First-principles data

r²SCAN+U run on triclinic Ni8Cr2O11 (space group P-1, #2), (-111) face finished: surface energy = 1.60 J/m2
r²SCAN+rVV10 run on monoclinic YTa3W2MoS12 (space group P2_1/m, #11), (010) face (remark: may be polar) finished: surface energy = 0.88 J/m2